Relaxed structures from a DFT study of O3 adsorbed on Cu(100), with half a layer of Cl in fourfold hollows (c(2×2))

They can include metastable forms and reference structures, such as a clean host or a free molecule. Learned potentials proposed many of the starting structures, and made any amorphous part.

A slab (Cl8Cu64O3), relaxed in r2SCAN+rVV10 with the first 32 atoms held:
75
Lattice="10.07 0 0 0 10.07 0 0 0 24" pbc="T T F"
Cu 1.259 1.259 5
Cu 3.776 1.259 5
Cu 6.294 1.259 5
Cu 8.811 1.259 5
Cu 1.259 3.776 5
Cu 3.776 3.776 5
Cu 6.294 3.776 5
Cu 8.811 3.776 5
Cu 1.259 6.294 5
Cu 3.776 6.294 5
Cu 6.294 6.294 5
Cu 8.811 6.294 5
Cu 1.259 8.811 5
Cu 3.776 8.811 5
Cu 6.294 8.811 5
Cu 8.811 8.811 5
Cu 0 0 6.78
Cu 2.518 0 6.78
Cu 5.035 0 6.78
Cu 7.553 0 6.78
Cu 0 2.518 6.78
Cu 2.518 2.518 6.78
Cu 5.035 2.518 6.78
Cu 7.553 2.518 6.78
Cu 0 5.035 6.78
Cu 2.518 5.035 6.78
Cu 5.035 5.035 6.78
Cu 7.553 5.035 6.78
Cu 0 7.553 6.78
Cu 2.518 7.553 6.78
Cu 5.035 7.553 6.78
Cu 7.553 7.553 6.78
Cu 1.232 1.259 8.578
Cu 3.777 1.259 8.57
Cu 6.321 1.259 8.578
Cu 8.812 1.259 8.572
Cu 1.247 3.789 8.566
Cu 3.776 3.804 8.578
Cu 6.306 3.788 8.566
Cu 8.812 3.774 8.581
Cu 1.261 6.294 8.58
Cu 3.776 6.294 8.572
Cu 6.292 6.294 8.58
Cu 8.811 6.294 8.562
Cu 1.247 8.8 8.566
Cu 3.777 8.784 8.579
Cu 6.306 8.799 8.566
Cu 8.812 8.814 8.581
Cu 7.563 2.523 10.384
Cu 10.059 2.523 10.385
Cu 2.421 2.614 10.378
Cu 5.131 2.614 10.379
Cu 0.004 5.032 10.361
Cu 2.513 5.047 10.384
Cu 5.04 5.046 10.384
Cu 7.549 5.031 10.361
Cu 2.513 7.542 10.385
Cu 5.04 7.541 10.385
Cu 0.004 7.557 10.361
Cu 7.549 7.556 10.361
Cu 2.422 9.974 10.379
Cu 5.132 9.974 10.378
Cu 7.565 10.065 10.384
Cu 10.06 10.065 10.385
O 3.777 1.259 10.653
Cl 8.811 3.845 12.008
Cl 1.19 6.295 12.008
Cl 6.362 6.293 12.008
Cl 8.812 8.743 12.008
Cl 1.014 1.262 12.075
Cl 6.54 1.256 12.075
Cl 3.774 4.022 12.075
Cl 3.779 8.566 12.075
O 3.351 0.833 14.092
O 4.21 1.692 14.096

A slab (Cl8Cu64O3), relaxed in r2SCAN+rVV10 with the first 32 atoms held:
75
Lattice="10.07 0 0 0 10.07 0 0 0 24" pbc="T T F"
Cu 1.259 1.259 5
Cu 3.776 1.259 5
Cu 6.294 1.259 5
Cu 8.811 1.259 5
Cu 1.259 3.776 5
Cu 3.776 3.776 5
Cu 6.294 3.776 5
Cu 8.811 3.776 5
Cu 1.259 6.294 5
Cu 3.776 6.294 5
Cu 6.294 6.294 5
Cu 8.811 6.294 5
Cu 1.259 8.811 5
Cu 3.776 8.811 5
Cu 6.294 8.811 5
Cu 8.811 8.811 5
Cu 0 0 6.78
Cu 2.518 0 6.78
Cu 5.035 0 6.78
Cu 7.553 0 6.78
Cu 0 2.518 6.78
Cu 2.518 2.518 6.78
Cu 5.035 2.518 6.78
Cu 7.553 2.518 6.78
Cu 0 5.035 6.78
Cu 2.518 5.035 6.78
Cu 5.035 5.035 6.78
Cu 7.553 5.035 6.78
Cu 0 7.553 6.78
Cu 2.518 7.553 6.78
Cu 5.035 7.553 6.78
Cu 7.553 7.553 6.78
Cu 3.765 1.247 8.566
Cu 6.294 1.232 8.578
Cu 8.824 1.247 8.566
Cu 1.259 1.261 8.58
Cu 1.259 3.776 8.572
Cu 3.75 3.776 8.579
Cu 6.294 3.777 8.57
Cu 8.838 3.776 8.579
Cu 1.259 6.292 8.58
Cu 3.764 6.306 8.566
Cu 6.294 6.321 8.578
Cu 8.823 6.306 8.566
Cu 1.259 8.812 8.562
Cu 3.779 8.812 8.581
Cu 6.294 8.812 8.572
Cu 8.809 8.812 8.581
Cu 2.522 0.004 10.361
Cu 10.067 0.004 10.362
Cu 4.939 2.422 10.38
Cu 7.649 2.421 10.378
Cu 0.012 2.513 10.385
Cu 2.507 2.513 10.385
Cu 0.011 5.04 10.384
Cu 2.506 5.04 10.385
Cu 4.939 5.132 10.378
Cu 7.649 5.132 10.38
Cu 2.521 7.549 10.362
Cu 10.066 7.548 10.361
Cu 5.03 7.564 10.384
Cu 7.558 7.563 10.384
Cu 5.03 10.06 10.385
Cu 7.558 10.059 10.385
O 6.295 3.777 10.655
Cl 1.26 1.19 12.008
Cl 1.258 6.363 12.008
Cl 3.708 8.812 12.008
Cl 8.88 8.811 12.008
Cl 6.297 1.014 12.075
Cl 3.531 3.779 12.075
Cl 9.059 3.774 12.075
Cl 6.291 6.542 12.075
O 5.884 3.366 14.069
O 6.742 4.226 14.095

A slab (Cl8Cu64O3), relaxed in rev-vdW-DF2 with the first 32 atoms held:
75
Lattice="10.204 0 0 0 10.204 0 0 0 24.3192" pbc="T T F"
Cu 1.276 1.276 5.066
Cu 3.826 1.276 5.066
Cu 6.378 1.276 5.066
Cu 8.928 1.276 5.066
Cu 1.276 3.826 5.066
Cu 3.826 3.826 5.066
Cu 6.378 3.826 5.066
Cu 8.928 3.826 5.066
Cu 1.276 6.378 5.066
Cu 3.826 6.378 5.066
Cu 6.378 6.378 5.066
Cu 8.928 6.378 5.066
Cu 1.276 8.928 5.066
Cu 3.826 8.928 5.066
Cu 6.378 8.928 5.066
Cu 8.928 8.928 5.066
Cu 0 0 6.87
Cu 2.551 0 6.87
Cu 5.102 0 6.87
Cu 7.653 0 6.87
Cu 0 2.551 6.87
Cu 2.551 2.551 6.87
Cu 5.102 2.551 6.87
Cu 7.653 2.551 6.87
Cu 0 5.102 6.87
Cu 2.551 5.102 6.87
Cu 5.102 5.102 6.87
Cu 7.653 5.102 6.87
Cu 0 7.653 6.87
Cu 2.551 7.653 6.87
Cu 5.102 7.653 6.87
Cu 7.653 7.653 6.87
Cu 1.285 1.278 8.678
Cu 3.827 1.28 8.673
Cu 6.369 1.278 8.678
Cu 8.929 1.273 8.652
Cu 1.284 3.831 8.676
Cu 3.827 3.82 8.694
Cu 6.37 3.831 8.676
Cu 8.929 3.835 8.675
Cu 1.274 6.386 8.7
Cu 3.827 6.391 8.67
Cu 6.379 6.386 8.7
Cu 8.929 6.379 8.675
Cu 1.279 8.914 8.684
Cu 3.827 8.918 8.699
Cu 6.375 8.914 8.684
Cu 8.929 8.92 8.691
Cu 0.006 0.001 10.462
Cu 2.575 0.035 10.462
Cu 5.079 0.035 10.461
Cu 7.647 0.001 10.462
Cu 0.008 2.562 10.451
Cu 2.542 2.555 10.522
Cu 5.112 2.555 10.522
Cu 7.646 2.562 10.451
Cu 0.014 5.083 10.496
Cu 2.513 5.059 10.472
Cu 5.141 5.059 10.472
Cu 7.64 5.083 10.496
Cu 0.004 7.657 10.512
Cu 7.649 7.657 10.512
Cu 2.512 7.657 10.554
Cu 5.141 7.657 10.554
Cl 3.826 6.178 12.01
O 2.659 9.048 12.026
O 4.996 9.047 12.025
Cl 1.036 1.301 12.12
Cl 6.617 1.302 12.12
Cl 8.929 3.689 12.097
Cl 8.928 9.048 12.1
Cl 0.663 6.345 12.288
Cl 6.99 6.344 12.289
Cl 3.826 3.037 12.351
O 3.827 8.944 12.816

A slab (Cl8Cu64O3), relaxed in vdW-DF2 with the first 32 atoms held:
75
Lattice="10.6168 0 0 0 10.6168 0 0 0 25.3032" pbc="T T F"
Cu 1.327 1.327 5.271
Cu 3.981 1.327 5.271
Cu 6.636 1.327 5.271
Cu 9.289 1.327 5.271
Cu 1.327 3.981 5.271
Cu 3.981 3.981 5.271
Cu 6.636 3.981 5.271
Cu 9.289 3.981 5.271
Cu 1.327 6.636 5.271
Cu 3.981 6.636 5.271
Cu 6.636 6.636 5.271
Cu 9.289 6.636 5.271
Cu 1.327 9.289 5.271
Cu 3.981 9.289 5.271
Cu 6.636 9.289 5.271
Cu 9.289 9.289 5.271
Cu 0 0 7.148
Cu 2.655 0 7.148
Cu 5.308 0 7.148
Cu 7.963 0 7.148
Cu 0 2.655 7.148
Cu 2.655 2.655 7.148
Cu 5.308 2.655 7.148
Cu 7.963 2.655 7.148
Cu 0 5.308 7.148
Cu 2.655 5.308 7.148
Cu 5.308 5.308 7.148
Cu 7.963 5.308 7.148
Cu 0 7.963 7.148
Cu 2.655 7.963 7.148
Cu 5.308 7.963 7.148
Cu 7.963 7.963 7.148
Cu 1.334 1.335 9.033
Cu 3.982 1.34 9.022
Cu 6.629 1.335 9.033
Cu 9.29 1.326 9.02
Cu 1.329 3.98 9.041
Cu 3.982 3.976 9.039
Cu 6.634 3.98 9.041
Cu 9.29 3.985 9.042
Cu 1.317 6.64 9.044
Cu 6.646 6.64 9.044
Cu 9.29 6.629 9.042
Cu 3.982 6.657 9
Cu 1.32 9.275 9.037
Cu 3.982 9.29 9.04
Cu 6.643 9.275 9.037
Cu 9.29 9.274 9.052
Cu 2.679 0.082 10.865
Cu 5.284 0.082 10.865
Cu 0.025 2.665 10.901
Cu 2.63 2.687 10.947
Cu 5.333 2.687 10.947
Cu 7.938 2.665 10.901
Cu 0.03 5.269 10.934
Cu 2.61 5.27 10.865
Cu 5.353 5.27 10.865
Cu 7.933 5.269 10.934
Cu 2.623 7.915 10.921
Cu 5.34 7.915 10.92
Cu 0.018 7.959 10.939
Cu 7.945 7.959 10.939
Cu 0.009 10.608 10.884
Cu 7.954 10.608 10.884
O 2.774 9.348 12.347
O 5.19 9.348 12.346
Cl 3.982 6.208 12.543
Cl 0.978 1.305 12.642
Cl 6.985 1.304 12.642
Cl 9.29 3.824 12.598
Cl 9.29 9.376 12.574
Cl 3.982 2.872 12.837
Cl 0.659 6.593 12.768
Cl 7.304 6.593 12.768
O 3.982 9.281 13.179

A slab (Cl8Cu64O3), relaxed in rev-vdW-DF2 with the first 32 atoms held:
75
Lattice="10.204 0 0 0 10.204 0 0 0 24.3192" pbc="T T F"
Cu 1.276 1.276 5.066
Cu 3.826 1.276 5.066
Cu 6.378 1.276 5.066
Cu 8.928 1.276 5.066
Cu 1.276 3.826 5.066
Cu 3.826 3.826 5.066
Cu 6.378 3.826 5.066
Cu 8.928 3.826 5.066
Cu 1.276 6.378 5.066
Cu 3.826 6.378 5.066
Cu 6.378 6.378 5.066
Cu 8.928 6.378 5.066
Cu 1.276 8.928 5.066
Cu 3.826 8.928 5.066
Cu 6.378 8.928 5.066
Cu 8.928 8.928 5.066
Cu 0 0 6.87
Cu 2.551 0 6.87
Cu 5.102 0 6.87
Cu 7.653 0 6.87
Cu 0 2.551 6.87
Cu 2.551 2.551 6.87
Cu 5.102 2.551 6.87
Cu 7.653 2.551 6.87
Cu 0 5.102 6.87
Cu 2.551 5.102 6.87
Cu 5.102 5.102 6.87
Cu 7.653 5.102 6.87
Cu 0 7.653 6.87
Cu 2.551 7.653 6.87
Cu 5.102 7.653 6.87
Cu 7.653 7.653 6.87
Cu 1.248 1.276 8.687
Cu 3.827 1.276 8.674
Cu 6.406 1.276 8.687
Cu 8.929 1.276 8.686
Cu 1.262 3.84 8.676
Cu 6.391 3.84 8.677
Cu 8.929 3.824 8.693
Cu 3.827 3.855 8.687
Cu 1.279 6.378 8.693
Cu 3.827 6.378 8.686
Cu 6.375 6.378 8.693
Cu 8.929 6.378 8.671
Cu 1.262 8.915 8.677
Cu 3.827 8.901 8.687
Cu 6.391 8.915 8.676
Cu 8.929 8.931 8.693
Cu 2.46 2.642 10.493
Cu 5.193 2.642 10.493
Cu 7.66 2.559 10.515
Cu 10.197 2.558 10.516
Cu 0.002 5.1 10.49
Cu 2.544 5.11 10.515
Cu 5.11 5.109 10.515
Cu 7.651 5.1 10.49
Cu 2.544 7.646 10.515
Cu 5.109 7.646 10.516
Cu 0.002 7.655 10.49
Cu 7.651 7.655 10.49
Cu 2.461 10.114 10.493
Cu 5.193 10.113 10.493
Cu 7.661 10.197 10.515
Cu 10.198 10.197 10.515
O 3.827 1.276 10.803
Cl 1.015 1.278 12.216
Cl 6.64 1.274 12.216
Cl 8.929 3.9 12.151
Cl 3.825 4.089 12.216
Cl 1.202 6.378 12.151
Cl 6.451 6.378 12.151
Cl 3.828 8.667 12.216
Cl 8.929 8.856 12.151
O 3.397 0.845 14.319
O 4.264 1.713 14.318

A slab (Cl8Cu64O3), relaxed in vdW-DF2 with the first 32 atoms held:
75
Lattice="10.6168 0 0 0 10.6168 0 0 0 25.3032" pbc="T T F"
Cu 1.327 1.327 5.271
Cu 3.981 1.327 5.271
Cu 6.636 1.327 5.271
Cu 9.289 1.327 5.271
Cu 1.327 3.981 5.271
Cu 3.981 3.981 5.271
Cu 6.636 3.981 5.271
Cu 9.289 3.981 5.271
Cu 1.327 6.636 5.271
Cu 3.981 6.636 5.271
Cu 6.636 6.636 5.271
Cu 9.289 6.636 5.271
Cu 1.327 9.289 5.271
Cu 3.981 9.289 5.271
Cu 6.636 9.289 5.271
Cu 9.289 9.289 5.271
Cu 0 0 7.148
Cu 2.655 0 7.148
Cu 5.308 0 7.148
Cu 7.963 0 7.148
Cu 0 2.655 7.148
Cu 2.655 2.655 7.148
Cu 5.308 2.655 7.148
Cu 7.963 2.655 7.148
Cu 0 5.308 7.148
Cu 2.655 5.308 7.148
Cu 5.308 5.308 7.148
Cu 7.963 5.308 7.148
Cu 0 7.963 7.148
Cu 2.655 7.963 7.148
Cu 5.308 7.963 7.148
Cu 7.963 7.963 7.148
Cu 1.28 1.328 9.036
Cu 3.982 1.327 8.958
Cu 6.683 1.327 9.036
Cu 1.312 3.997 9.039
Cu 3.981 4.029 9.036
Cu 6.651 3.996 9.039
Cu 9.29 3.977 9.05
Cu 1.332 6.636 9.05
Cu 6.631 6.636 9.049
Cu 9.29 6.636 9.029
Cu 3.982 9.243 9.036
Cu 1.312 9.275 9.039
Cu 6.651 9.275 9.039
Cu 9.29 9.295 9.05
Cu 9.29 1.327 9.063
Cu 3.982 6.636 9.063
Cu 0 2.669 10.949
Cu 7.961 2.669 10.949
Cu 2.55 2.759 10.918
Cu 5.412 2.759 10.917
Cu -0.001 5.31 10.907
Cu 2.64 5.308 10.949
Cu 5.323 5.307 10.949
Cu 7.963 5.309 10.906
Cu 0 7.963 10.906
Cu 2.64 7.965 10.949
Cu 5.324 7.963 10.949
Cu 7.964 7.962 10.907
Cu 2.551 10.513 10.917
Cu 5.413 10.513 10.918
Cu 0.002 10.603 10.949
Cu 7.963 10.603 10.949
O 3.982 1.327 11.051
Cl 9.289 4.065 12.649
Cl 1.244 6.637 12.649
Cl 6.72 6.635 12.649
Cl 9.291 9.206 12.649
Cl 1.06 1.332 12.709
Cl 6.905 1.323 12.709
Cl 3.978 4.251 12.709
Cl 3.986 9.022 12.709
O 3.547 0.892 14.728
O 4.425 1.77 14.729

A slab (Cl8Cu64), relaxed in vdW-DF2 with the first 32 atoms held:
72
Lattice="10.6168 0 0 0 10.6168 0 0 0 25.3032" pbc="T T F"
Cu 1.327 1.327 5.271
Cu 3.981 1.327 5.271
Cu 6.636 1.327 5.271
Cu 9.289 1.327 5.271
Cu 1.327 3.981 5.271
Cu 3.981 3.981 5.271
Cu 6.636 3.981 5.271
Cu 9.289 3.981 5.271
Cu 1.327 6.636 5.271
Cu 3.981 6.636 5.271
Cu 6.636 6.636 5.271
Cu 9.289 6.636 5.271
Cu 1.327 9.289 5.271
Cu 3.981 9.289 5.271
Cu 6.636 9.289 5.271
Cu 9.289 9.289 5.271
Cu 0 0 7.148
Cu 2.655 0 7.148
Cu 5.308 0 7.148
Cu 7.963 0 7.148
Cu 0 2.655 7.148
Cu 2.655 2.655 7.148
Cu 5.308 2.655 7.148
Cu 7.963 2.655 7.148
Cu 0 5.308 7.148
Cu 2.655 5.308 7.148
Cu 5.308 5.308 7.148
Cu 7.963 5.308 7.148
Cu 0 7.963 7.148
Cu 2.655 7.963 7.148
Cu 5.308 7.963 7.148
Cu 7.963 7.963 7.148
Cu 1.304 1.328 9.039
Cu 3.982 1.329 9.034
Cu 6.659 1.328 9.039
Cu 9.29 1.326 9.034
Cu 1.328 3.98 9.036
Cu 3.982 3.957 9.041
Cu 6.635 3.98 9.036
Cu 9.29 4.005 9.038
Cu 1.351 6.636 9.039
Cu 3.982 6.634 9.034
Cu 6.612 6.636 9.039
Cu 9.29 6.637 9.034
Cu 1.326 9.289 9.036
Cu 3.982 9.313 9.038
Cu 6.637 9.289 9.036
Cu 9.29 9.266 9.04
Cu 0.03 2.666 10.895
Cu 2.642 2.683 10.9
Cu 5.321 2.683 10.9
Cu 7.933 2.666 10.895
Cu 0.009 5.277 10.89
Cu 2.624 5.299 10.895
Cu 5.339 5.298 10.895
Cu 7.954 5.277 10.89
Cu 0.013 7.991 10.9
Cu 2.625 7.974 10.895
Cu 5.338 7.974 10.895
Cu 7.95 7.991 10.9
Cu 0.031 10.608 10.895
Cu 2.646 10.585 10.891
Cu 5.317 10.585 10.891
Cu 7.932 10.608 10.895
Cl 2.044 1.312 12.73
Cl 5.919 1.312 12.73
Cl 9.29 3.234 12.736
Cl 3.982 4.672 12.724
Cl 0.61 6.619 12.729
Cl 7.353 6.619 12.73
Cl 3.982 8.546 12.735
Cl 9.29 9.978 12.723
